Relaxed structures from a DFT study of F on O's site next to Zr on Hf's site in HfO2 (Pca21)

They can include metastable forms and reference structures, such as a clean host or a free molecule. Learned potentials proposed many of the starting structures, and made any amorphous part.

A periodic cell (FHf47O95Zr, charge +1), relaxed in HSE06:
144
Lattice="-5.245 -10.0681 5.0615 -5.245 5.0341 -10.1229 5.245 -5.0341 -10.1229" pbc="T T T"
Hf -0.14 -1.106 -17.81
O -1.419 0.097 -16.457
O -1.371 -4.809 -16.432
O -3.281 -2.842 -15.903
F -0.673 -2.187 -15.887
Hf -2.444 -6.204 -15.177
Zr 0.236 -3.986 -15.132
Hf -2.549 -1.12 -15.136
O -3.826 -5.214 -13.915
O -1.202 -4.875 -13.893
O -3.853 -0.173 -13.898
O -1.228 0.179 -13.926
O -4.539 -7.9 -13.379
O -1.921 -7.215 -13.367
O 0.714 -2.869 -13.382
O -4.524 -2.844 -13.383
O -1.896 -2.191 -13.42
Hf -5.416 -6.212 -12.651
Hf -2.791 -8.889 -12.644
Hf -0.176 -6.237 -12.613
Hf -2.788 -3.858 -12.641
Hf 2.462 -3.85 -12.631
Hf -0.174 -1.179 -12.645
Hf -2.795 1.198 -12.626
O -4.058 -10.277 -11.394
O -1.419 -9.887 -11.385
O -4.034 -5.227 -11.385
O 1.213 -5.221 -11.377
O -1.415 -4.853 -11.373
O 3.837 -4.845 -11.385
O -4.037 -0.183 -11.377
O -1.41 0.181 -11.391
O -5.965 -7.232 -10.859
O -3.334 -2.857 -10.851
O -0.714 -2.18 -10.852
O -3.332 -7.908 -10.84
O -0.715 -7.216 -10.829
O 1.917 -2.858 -10.839
O -5.958 -2.175 -10.835
O -3.332 2.176 -10.83
Hf -2.454 -11.252 -10.115
Hf -5.079 -8.898 -10.113
Hf 0.169 -8.903 -10.112
Hf -2.461 -6.213 -10.109
Hf 2.784 -6.208 -10.113
Hf -5.075 -3.863 -10.119
Hf 0.167 -3.858 -10.109
Hf -2.459 -1.173 -10.113
Hf -5.083 1.177 -10.108
O -3.845 -10.265 -8.86
O -1.22 -9.883 -8.858
O -3.839 -5.221 -8.854
O -6.46 -4.848 -8.86
O 4.032 -4.816 -8.876
O -1.218 0.191 -8.861
O 1.413 -5.22 -8.839
O -1.215 -4.849 -8.85
O -3.841 -0.177 -8.846
O -6.467 0.191 -8.848
O -1.913 -12.24 -8.309
O -4.542 -7.9 -8.319
O 0.716 -7.895 -8.308
O -7.161 -7.202 -8.306
O -1.918 -7.208 -8.302
O 3.352 -7.19 -8.284
O -4.536 -2.86 -8.312
O 0.708 -2.861 -8.305
O -7.159 -2.166 -8.303
O -1.915 -2.171 -8.311
O -4.55 2.179 -8.288
Hf -0.165 -11.235 -7.589
Hf -2.795 -8.898 -7.587
Hf 2.456 -8.888 -7.594
Hf -5.41 -6.206 -7.589
Hf -0.176 -6.211 -7.583
Hf -8.036 -3.861 -7.594
Hf -2.791 -3.861 -7.583
Hf 2.448 -3.85 -7.575
Hf -5.416 -1.181 -7.592
Hf -0.168 -1.164 -7.598
Hf -2.789 1.181 -7.586
O -4.03 -10.258 -6.327
O 1.234 -10.243 -6.326
O -1.401 -9.874 -6.328
O -9.268 -5.213 -6.328
O -4.032 -5.226 -6.324
O 1.189 -5.211 -6.305
O -6.645 -4.838 -6.329
O -1.414 -4.846 -6.318
O -3.993 -0.232 -6.317
O -1.401 0.193 -6.326
O -0.705 -12.228 -5.787
O -3.328 -7.898 -5.782
O -5.955 -7.208 -5.786
O -0.694 -7.204 -5.772
O -8.566 -2.852 -5.782
O -3.32 -2.877 -5.767
O 1.922 -2.879 -5.763
O -5.942 -2.156 -5.773
O -0.699 -2.167 -5.786
O -3.365 2.165 -5.775
Hf 0.177 -13.901 -5.08
Hf -2.451 -11.234 -5.057
Hf -5.073 -8.892 -5.058
Hf 0.18 -8.89 -5.053
Hf -7.683 -6.204 -5.066
Hf -2.454 -6.212 -5.053
Hf -5.072 -3.86 -5.055
Hf -2.424 -1.195 -5.059
Hf 0.147 -3.846 -5.045
O -3.837 -10.254 -3.797
O -1.204 -9.878 -3.799
O -9.092 -5.222 -3.807
O -3.841 -5.226 -3.794
O -1.219 -4.85 -3.784
O -6.465 -4.847 -3.796
O -3.828 -0.206 -3.786
O -1.214 0.184 -3.792
O -7.169 -7.202 -3.252
O -1.921 -12.236 -3.249
O -4.543 -7.898 -3.249
O -1.918 -7.209 -3.242
O -4.542 -2.87 -3.24
O 0.702 -2.858 -3.238
O -1.909 -2.18 -3.246
Hf -2.794 -8.895 -2.522
Hf -5.419 -6.211 -2.525
Hf -0.185 -6.214 -2.507
Hf -2.797 -3.865 -2.523
Hf -0.169 -1.169 -2.517
O -4.027 -10.264 -1.264
O -1.406 -9.887 -1.265
O -4.037 -5.225 -1.261
O -1.415 -4.844 -1.252
O -3.332 -7.899 -0.716
O -5.964 -7.214 -0.72
O -3.331 -2.86 -0.713
O -0.703 -2.158 -0.695
Hf -2.455 -11.244 0.004
Hf -5.075 -8.897 0.006
Hf -2.46 -6.212 0.009
O -3.838 -10.258 1.265
O -3.842 -5.223 1.268
O -4.538 -7.895 1.815

A periodic cell (FHf47O95Zr, net moment 1 μB), relaxed in HSE06:
144
Lattice="-5.245 -10.0681 5.0615 -5.245 5.0341 -10.1229 5.245 -5.0341 -10.1229" pbc="T T T"
Hf -0.132 -1.12 -17.797
O -1.397 -4.861 -16.462
O -1.428 0.108 -16.45
O -3.282 -2.849 -15.898
F -0.684 -2.169 -15.898
Hf -2.437 -6.194 -15.178
Zr 0.304 -3.955 -15.069
Hf -2.544 -1.129 -15.138
O -3.846 -5.226 -13.916
O -1.252 -4.876 -13.871
O -3.852 -0.175 -13.902
O -1.229 0.185 -13.925
O -4.545 -7.901 -13.379
O -1.923 -7.229 -13.373
O -4.519 -2.849 -13.386
O -1.897 -2.181 -13.407
O 0.722 -2.87 -13.324
Hf -5.414 -6.208 -12.652
Hf -2.782 -3.872 -12.652
Hf 2.442 -3.879 -12.654
Hf -2.797 -8.888 -12.645
Hf -0.189 -6.233 -12.616
Hf -0.179 -1.17 -12.635
Hf -2.793 1.195 -12.635
O -4.073 -10.232 -11.398
O -1.418 -9.883 -11.39
O -4.031 -5.224 -11.383
O -1.412 -4.848 -11.358
O 3.84 -4.849 -11.386
O -4.032 -0.19 -11.387
O -1.41 0.184 -11.391
O 1.208 -5.225 -11.337
O -5.966 -7.227 -10.858
O -3.332 -7.894 -10.834
O -0.715 -7.215 -10.803
O -3.328 -2.859 -10.844
O 1.923 -2.863 -10.824
O -5.953 -2.176 -10.841
O -0.71 -2.173 -10.839
O -3.328 2.174 -10.845
Hf -2.449 -11.246 -10.122
Hf -5.082 -8.889 -10.113
Hf 0.176 -8.9 -10.111
Hf -2.455 -6.207 -10.099
Hf 2.784 -6.205 -10.107
Hf -5.068 -3.856 -10.113
Hf 0.173 -3.855 -10.1
Hf -2.46 -1.174 -10.111
Hf -5.082 1.172 -10.123
O -3.849 -10.27 -8.86
O -1.217 -9.869 -8.852
O -6.458 -4.849 -8.862
O 4.039 -4.824 -8.868
O -3.847 -0.176 -8.858
O -6.465 0.193 -8.861
O -1.215 0.185 -8.865
O -3.837 -5.216 -8.847
O 1.419 -5.219 -8.82
O -1.211 -4.846 -8.838
O -1.909 -12.248 -8.327
O -4.54 -7.898 -8.315
O 0.715 -7.895 -8.304
O -7.159 -7.201 -8.311
O -1.924 -7.201 -8.285
O 3.351 -7.193 -8.275
O -4.537 -2.858 -8.303
O 0.707 -2.858 -8.29
O -7.154 -2.174 -8.314
O -1.919 -2.169 -8.305
O -4.55 2.186 -8.334
Hf -0.175 -11.24 -7.592
Hf -2.795 -8.9 -7.587
Hf 2.465 -8.901 -7.588
Hf -5.409 -6.201 -7.588
Hf -0.172 -6.211 -7.579
Hf -8.035 -3.856 -7.591
Hf -2.797 -3.85 -7.567
Hf 2.45 -3.85 -7.566
Hf -5.416 -1.161 -7.575
Hf -0.175 -1.161 -7.589
Hf -2.796 1.192 -7.594
O -4.033 -10.254 -6.323
O 1.218 -10.241 -6.325
O -1.41 -9.879 -6.325
O -9.269 -5.218 -6.328
O -4.032 -5.226 -6.319
O 1.185 -5.209 -6.298
O -6.647 -4.844 -6.332
O -1.415 -4.844 -6.313
O -3.963 -0.24 -6.328
O -1.389 0.222 -6.327
O -3.359 2.276 -5.899
O -0.704 -12.229 -5.784
O -3.325 -7.901 -5.776
O -5.95 -7.211 -5.795
O -0.692 -7.206 -5.77
O -8.568 -2.853 -5.785
O 1.918 -2.874 -5.757
O -5.941 -2.171 -5.769
O -0.711 -2.155 -5.782
O -3.319 -2.877 -5.745
Hf 0.177 -13.906 -5.081
Hf -2.456 -11.245 -5.055
Hf -5.074 -8.89 -5.052
Hf 0.176 -8.896 -5.055
Hf -7.682 -6.207 -5.069
Hf -2.452 -6.213 -5.054
Hf -5.071 -3.857 -5.041
Hf 0.138 -3.836 -5.045
Hf -2.449 -1.152 -5.048
O -3.837 -10.257 -3.794
O -1.21 -9.877 -3.796
O -9.088 -5.226 -3.805
O -3.837 -5.245 -3.791
O -6.47 -4.856 -3.801
O -1.216 -4.858 -3.788
O -1.22 0.175 -3.793
O -3.872 -0.354 -3.681
O -7.144 -7.213 -3.281
O -1.921 -12.236 -3.243
O -4.538 -7.902 -3.244
O -1.914 -7.215 -3.244
O -4.573 -2.925 -3.198
O 0.705 -2.861 -3.238
O -1.9 -2.198 -3.243
Hf -2.792 -8.899 -2.523
Hf -5.415 -6.208 -2.528
Hf -0.181 -6.217 -2.514
Hf -2.801 -3.863 -2.523
Hf -0.177 -1.175 -2.515
O -4.024 -10.264 -1.262
O -1.403 -9.885 -1.264
O -4.031 -5.231 -1.256
O -1.411 -4.85 -1.261
O -3.326 -7.905 -0.714
O -5.942 -7.198 -0.716
O -3.322 -2.866 -0.701
O -0.706 -2.161 -0.7
Hf -2.455 -11.237 0.005
Hf -5.077 -8.892 0.005
Hf -2.455 -6.213 0.009
O -3.839 -10.256 1.267
O -3.84 -5.229 1.272
O -4.54 -7.899 1.819

A periodic cell (FHf47O95Zr, charge +1), relaxed in DD-r2SCAN (21.2% exact exchange):
144
Lattice="-5.2256 -10.0338 5.043 -5.2256 5.0169 -10.086 5.2256 -5.0169 -10.086" pbc="T T T"
Hf -0.14 -1.103 -17.744
O -1.361 -4.788 -16.376
O -1.404 0.105 -16.397
O -3.262 -2.842 -15.834
F -0.668 -2.167 -15.821
Hf -2.436 -6.183 -15.123
Zr 0.232 -3.971 -15.08
Hf -2.537 -1.117 -15.084
O -3.82 -5.204 -13.867
O -3.844 -0.18 -13.85
O -1.23 0.184 -13.876
O -1.206 -4.855 -13.843
O -1.892 -2.179 -13.363
O -4.529 -7.882 -13.318
O -1.92 -7.184 -13.307
O 0.707 -2.866 -13.32
O -4.512 -2.843 -13.323
Hf -2.78 -8.862 -12.6
Hf -5.394 -6.189 -12.606
Hf -0.174 -6.214 -12.569
Hf -2.776 -3.849 -12.597
Hf 2.455 -3.84 -12.586
Hf -0.171 -1.173 -12.598
Hf -2.783 1.19 -12.582
O -4.034 -10.249 -11.353
O -1.396 0.186 -11.35
O -1.404 -9.847 -11.346
O -4.01 -5.216 -11.345
O 1.217 -5.209 -11.338
O -1.4 -4.831 -11.333
O 3.832 -4.823 -11.345
O -4.013 -0.189 -11.338
O -3.313 -7.89 -10.788
O -5.935 -7.2 -10.807
O -0.704 -7.183 -10.778
O -3.314 -2.855 -10.801
O 1.917 -2.857 -10.787
O -5.928 -2.16 -10.784
O -0.705 -2.165 -10.8
O -3.312 2.16 -10.778
Hf -2.444 -11.211 -10.079
Hf -5.06 -8.87 -10.078
Hf 0.168 -8.875 -10.078
Hf -2.452 -6.19 -10.073
Hf 2.774 -6.186 -10.078
Hf -5.056 -3.853 -10.083
Hf 0.167 -3.848 -10.073
Hf -2.449 -1.167 -10.077
Hf -5.063 1.17 -10.073
O -3.839 -10.236 -8.829
O -1.222 -9.843 -8.827
O -3.832 -5.209 -8.824
O 1.401 -5.209 -8.81
O -6.443 -4.826 -8.83
O -1.218 -4.827 -8.819
O 4.009 -4.795 -8.844
O -3.834 -0.182 -8.817
O -6.45 0.195 -8.819
O -1.221 0.196 -8.83
O -1.912 -12.191 -8.268
O -4.531 -7.881 -8.277
O 0.706 -7.876 -8.266
O -7.141 -7.17 -8.264
O -1.917 -7.176 -8.26
O -4.525 -2.858 -8.271
O 0.7 -2.86 -8.263
O -7.139 -2.152 -8.262
O -1.914 -2.157 -8.269
O 3.332 -7.159 -8.241
O -4.54 2.163 -8.245
Hf -0.164 -11.195 -7.563
Hf -2.783 -8.87 -7.561
Hf 2.448 -8.861 -7.569
Hf -5.389 -6.183 -7.563
Hf -0.174 -6.188 -7.557
Hf -8.004 -3.851 -7.568
Hf -2.779 -3.85 -7.557
Hf -5.394 -1.176 -7.566
Hf -0.166 -1.159 -7.57
Hf -2.777 1.174 -7.561
Hf 2.441 -3.84 -7.549
O -4.007 -10.229 -6.305
O 1.237 -10.215 -6.305
O -1.387 -9.835 -6.306
O -9.225 -5.203 -6.307
O -4.008 -5.214 -6.303
O 1.193 -5.2 -6.286
O -6.612 -4.816 -6.308
O -1.4 -4.824 -6.297
O -3.971 -0.237 -6.297
O -1.388 0.198 -6.304
O -0.695 -12.179 -5.754
O -5.925 -7.176 -5.753
O -0.689 -2.152 -5.753
O -3.308 -7.879 -5.749
O -0.684 -7.172 -5.74
O -8.527 -2.852 -5.75
O -3.3 -2.875 -5.734
O 1.922 -2.878 -5.73
O -5.913 -2.141 -5.741
O -3.346 2.153 -5.745
Hf 0.176 -13.858 -5.063
Hf -2.442 -11.194 -5.04
Hf -5.054 -8.864 -5.04
Hf 0.18 -8.862 -5.037
Hf -7.655 -6.181 -5.049
Hf -2.445 -6.189 -5.036
Hf -5.053 -3.849 -5.038
Hf 0.147 -3.836 -5.028
Hf -2.416 -1.189 -5.04
O -3.83 -10.225 -3.784
O -1.207 -9.838 -3.786
O -9.064 -5.21 -3.796
O -3.834 -5.215 -3.782
O -6.448 -4.825 -3.784
O -1.221 -4.829 -3.773
O -3.821 -0.213 -3.773
O -1.217 0.189 -3.779
O -1.92 -12.187 -3.225
O -4.531 -7.88 -3.225
O -7.148 -7.171 -3.228
O -1.917 -7.177 -3.219
O -4.531 -2.869 -3.216
O 0.694 -2.857 -3.214
O -1.908 -2.166 -3.222
Hf -2.782 -8.867 -2.514
Hf -5.397 -6.189 -2.517
Hf -0.182 -6.191 -2.5
Hf -2.785 -3.855 -2.515
Hf -0.167 -1.164 -2.509
O -4.004 -10.235 -1.261
O -1.392 -9.847 -1.262
O -4.013 -5.213 -1.258
O -1.4 -4.821 -1.25
O -3.312 -7.881 -0.702
O -5.935 -7.182 -0.706
O -3.311 -2.859 -0.698
O -0.692 -2.143 -0.679
Hf -2.446 -11.204 0.003
Hf -5.056 -8.869 0.005
Hf -2.45 -6.189 0.007
O -3.831 -10.23 1.259
O -3.835 -5.212 1.261
O -4.528 -7.877 1.821

A periodic cell (FHf47O95Zr, net moment 1 μB), relaxed in DD-r2SCAN (21.2% exact exchange):
144
Lattice="-5.2256 -10.0338 5.043 -5.2256 5.0169 -10.086 5.2256 -5.0169 -10.086" pbc="T T T"
Hf -0.133 -1.114 -17.734
O -1.389 -4.842 -16.406
O -1.415 0.12 -16.393
O -3.264 -2.847 -15.832
F -0.681 -2.139 -15.841
Hf -2.429 -6.172 -15.124
Hf -2.532 -1.124 -15.089
Zr 0.285 -3.933 -15.024
O -3.841 -5.215 -13.87
O -3.844 -0.18 -13.856
O -1.231 0.189 -13.877
O -1.259 -4.861 -13.817
O -1.892 -2.17 -13.354
O -4.534 -7.882 -13.321
O -1.92 -7.2 -13.315
O 0.717 -2.865 -13.261
O -4.507 -2.846 -13.328
Hf -2.784 -8.861 -12.602
Hf -5.393 -6.185 -12.609
Hf -0.184 -6.208 -12.574
Hf -2.771 -3.862 -12.609
Hf 2.436 -3.866 -12.602
Hf -0.176 -1.164 -12.591
Hf -2.782 1.188 -12.593
O -4.05 -10.204 -11.359
O -1.404 -9.844 -11.351
O -4.009 -0.194 -11.35
O -1.397 0.189 -11.352
O -4.008 -5.212 -11.345
O 1.21 -5.212 -11.3
O -1.399 -4.825 -11.318
O 3.832 -4.827 -11.346
O -3.313 -7.876 -10.785
O -5.937 -7.192 -10.808
O -0.705 -7.182 -10.756
O -3.309 -2.856 -10.796
O 1.924 -2.863 -10.771
O -5.924 -2.161 -10.794
O -0.7 -2.157 -10.79
O -3.31 2.159 -10.796
Hf -2.441 -11.204 -10.089
Hf -5.064 -8.861 -10.079
Hf 0.174 -8.872 -10.078
Hf -2.446 -6.185 -10.066
Hf 2.773 -6.183 -10.072
Hf -5.05 -3.844 -10.079
Hf 0.17 -3.844 -10.065
Hf -2.451 -1.168 -10.077
Hf -5.063 1.166 -10.09
O -3.842 -10.24 -8.831
O -1.22 -9.831 -8.823
O -3.83 -5.205 -8.819
O 1.405 -5.207 -8.793
O -6.441 -4.827 -8.832
O -1.215 -4.824 -8.808
O 4.015 -4.802 -8.839
O -3.84 -0.18 -8.832
O -6.448 0.198 -8.833
O -1.218 0.19 -8.834
O -1.909 -12.201 -8.288
O -4.53 -7.879 -8.275
O 0.706 -7.876 -8.265
O -7.138 -7.17 -8.271
O -4.526 -2.856 -8.264
O 0.697 -2.856 -8.25
O -7.134 -2.161 -8.277
O -1.918 -2.154 -8.265
O -4.541 2.171 -8.292
O -1.923 -7.169 -8.246
O 3.331 -7.161 -8.235
Hf -0.173 -11.2 -7.567
Hf -2.784 -8.871 -7.562
Hf 2.455 -8.873 -7.564
Hf -5.388 -6.179 -7.564
Hf -0.171 -6.189 -7.555
Hf -8.004 -3.845 -7.566
Hf -5.394 -1.155 -7.55
Hf -0.174 -1.155 -7.563
Hf -2.786 1.185 -7.569
Hf -2.785 -3.84 -7.544
Hf 2.441 -3.838 -7.543
O -4.01 -10.226 -6.303
O 1.219 -10.212 -6.306
O -1.397 -9.84 -6.306
O -9.228 -5.206 -6.309
O -4.009 -5.214 -6.3
O 1.189 -5.196 -6.28
O -6.614 -4.822 -6.312
O -1.402 -4.823 -6.294
O -3.942 -0.247 -6.314
O -1.379 0.225 -6.306
O -3.334 2.262 -5.869
O -0.696 -12.18 -5.754
O -5.921 -7.18 -5.765
O -8.531 -2.851 -5.755
O -0.701 -2.141 -5.751
O -3.307 -7.882 -5.746
O -0.683 -7.174 -5.74
O -3.299 -2.876 -5.715
O 1.917 -2.871 -5.727
O -5.913 -2.158 -5.74
Hf 0.176 -13.861 -5.065
Hf -7.654 -6.185 -5.054
Hf -2.447 -11.203 -5.039
Hf -5.056 -8.862 -5.036
Hf 0.175 -8.868 -5.04
Hf -2.444 -6.19 -5.039
Hf -5.054 -3.847 -5.027
Hf 0.139 -3.825 -5.03
Hf -2.442 -1.151 -5.033
O -3.831 -10.227 -3.783
O -1.213 -9.837 -3.786
O -9.06 -5.212 -3.797
O -3.829 -5.231 -3.781
O -6.452 -4.834 -3.79
O -1.218 -4.835 -3.778
O -1.224 0.183 -3.782
O -3.851 -0.345 -3.674
O -7.124 -7.181 -3.261
O -1.92 -12.186 -3.221
O -4.527 -7.882 -3.224
O -1.912 -7.183 -3.223
O -4.558 -2.917 -3.181
O 0.697 -2.858 -3.217
O -1.897 -2.183 -3.222
Hf -2.78 -8.87 -2.516
Hf -5.394 -6.186 -2.521
Hf -0.178 -6.194 -2.509
Hf -2.789 -3.852 -2.517
Hf -0.175 -1.169 -2.51
O -4.002 -10.234 -1.261
O -1.389 -9.844 -1.263
O -4.007 -5.217 -1.256
O -1.397 -4.827 -1.26
O -3.306 -7.885 -0.702
O -5.912 -7.165 -0.703
O -3.303 -2.863 -0.691
O -0.697 -2.145 -0.687
Hf -2.446 -11.197 0.002
Hf -5.058 -8.863 0.003
Hf -2.446 -6.19 0.005
O -3.832 -10.227 1.259
O -3.833 -5.218 1.262
O -4.529 -7.879 1.822

A periodic cell (FHf47O95Zr, charge +1), relaxed in r2SCAN:
144
Lattice="-5.2462 -10.0603 5.0588 -5.2462 5.0301 -10.1176 5.2462 -5.0301 -10.1176" pbc="T T T"
Hf -0.141 -1.105 -17.801
O -1.371 -4.8 -16.426
O -1.415 0.107 -16.447
O -3.273 -2.848 -15.883
F -0.668 -2.171 -15.869
Hf -2.446 -6.199 -15.172
Zr 0.234 -3.984 -15.13
Hf -2.547 -1.118 -15.134
O -3.83 -5.219 -13.908
O -1.209 -4.867 -13.883
O -3.855 -0.182 -13.891
O -1.23 0.186 -13.918
O -4.548 -7.901 -13.36
O -4.532 -2.851 -13.363
O 0.709 -2.872 -13.359
O -1.902 -2.185 -13.403
O -1.929 -7.204 -13.348
Hf -2.792 -8.886 -12.642
Hf -5.416 -6.205 -12.648
Hf -0.176 -6.231 -12.609
Hf -2.788 -3.859 -12.639
Hf 2.464 -3.849 -12.628
Hf -0.173 -1.176 -12.64
Hf -2.795 1.194 -12.623
O -4.054 -10.278 -11.387
O -1.414 -9.871 -11.379
O -4.031 -5.232 -11.378
O 1.217 -5.224 -11.371
O -1.411 -4.842 -11.366
O 3.843 -4.834 -11.379
O -4.034 -0.192 -11.371
O -1.406 0.189 -11.384
O -3.324 -7.91 -10.822
O -5.957 -7.219 -10.84
O -0.705 -7.203 -10.81
O -3.325 -2.862 -10.834
O 1.927 -2.864 -10.82
O -5.95 -2.166 -10.817
O -0.705 -2.171 -10.833
O -3.323 2.166 -10.811
Hf -2.452 -11.24 -10.113
Hf -5.079 -8.893 -10.112
Hf 0.17 -8.899 -10.111
Hf -2.461 -6.207 -10.107
Hf 2.785 -6.202 -10.112
Hf -5.076 -3.863 -10.117
Hf 0.168 -3.858 -10.107
Hf -2.459 -1.17 -10.111
Hf -5.083 1.173 -10.106
O -3.849 -10.265 -8.855
O -1.222 -9.867 -8.853
O -6.464 -4.837 -8.856
O 4.029 -4.805 -8.871
O -1.221 0.198 -8.856
O -3.842 -5.225 -8.85
O 1.411 -5.225 -8.835
O -1.218 -4.838 -8.844
O -3.845 -0.185 -8.843
O -6.471 0.197 -8.844
O -1.92 -12.223 -8.293
O -4.551 -7.901 -8.303
O 0.708 -7.896 -8.292
O -7.171 -7.189 -8.29
O -1.926 -7.195 -8.285
O 3.344 -7.179 -8.268
O -4.544 -2.866 -8.296
O 0.701 -2.866 -8.288
O -7.168 -2.159 -8.287
O -1.923 -2.163 -8.294
O -4.559 2.169 -8.269
Hf -0.164 -11.225 -7.589
Hf -2.795 -8.893 -7.587
Hf 2.457 -8.883 -7.594
Hf -5.41 -6.199 -7.589
Hf -0.176 -6.205 -7.583
Hf -8.037 -3.861 -7.594
Hf -2.791 -3.86 -7.583
Hf 2.45 -3.849 -7.575
Hf -5.417 -1.18 -7.593
Hf -0.167 -1.162 -7.597
Hf -2.789 1.178 -7.587
O -4.027 -10.258 -6.323
O 1.238 -10.243 -6.322
O -1.397 -9.859 -6.324
O -9.265 -5.218 -6.325
O -4.029 -5.23 -6.321
O 1.193 -5.215 -6.303
O -6.642 -4.827 -6.326
O -1.41 -4.835 -6.314
O -3.988 -0.243 -6.317
O -1.397 0.201 -6.323
O -0.696 -12.211 -5.771
O -3.319 -7.9 -5.766
O -5.947 -7.196 -5.771
O -0.685 -7.192 -5.757
O -8.559 -2.859 -5.767
O -3.311 -2.883 -5.751
O -0.69 -2.158 -5.771
O -5.934 -2.148 -5.758
O -3.355 2.159 -5.763
O 1.932 -2.885 -5.748
Hf 0.178 -13.894 -5.081
Hf -2.451 -11.224 -5.058
Hf -5.073 -8.887 -5.058
Hf 0.181 -8.886 -5.055
Hf -7.684 -6.198 -5.067
Hf -2.454 -6.206 -5.054
Hf -5.073 -3.859 -5.056
Hf -2.423 -1.193 -5.059
Hf 0.148 -3.846 -5.046
O -3.841 -10.254 -3.795
O -1.208 -9.862 -3.797
O -9.096 -5.225 -3.806
O -3.844 -5.23 -3.792
O -6.469 -4.837 -3.794
O -1.221 -4.84 -3.782
O -3.831 -0.216 -3.782
O -1.217 0.192 -3.789
O -1.929 -12.22 -3.235
O -4.551 -7.9 -3.235
O -7.177 -7.19 -3.239
O -1.926 -7.197 -3.228
O -4.551 -2.876 -3.226
O 0.695 -2.864 -3.224
O -1.917 -2.172 -3.231
Hf -2.794 -8.891 -2.525
Hf -5.419 -6.205 -2.528
Hf -0.184 -6.208 -2.509
Hf -2.796 -3.865 -2.526
Hf -0.168 -1.167 -2.519
O -4.024 -10.264 -1.263
O -1.402 -9.871 -1.264
O -4.033 -5.229 -1.26
O -1.411 -4.832 -1.252
O -3.324 -7.901 -0.704
O -5.955 -7.2 -0.707
O -3.322 -2.865 -0.701
O -0.693 -2.149 -0.682
Hf -2.455 -11.233 0
Hf -5.075 -8.893 0.003
Hf -2.459 -6.205 0.005
O -3.841 -10.258 1.264
O -3.845 -5.227 1.267
O -4.547 -7.897 1.827
